DFT results

Compound & Symmetry & Functional & Volume [Å³ per atom] \\
\hline
HgPbSTe & #160 & SevenNet-0 (machine-learned potential) & 35.3 \\